Computed values

MgV₃O₈ (space group P2₁/c, monoclinic) | r²SCAN+U | theoretical smallest direct gap: 1.61 eV
Rb₂CeNd₂Se₆ (space group C2/m, monoclinic) | DFT-HSE06 (remark: 4f levels left out) | theoretical smallest direct gap: 2.15 eV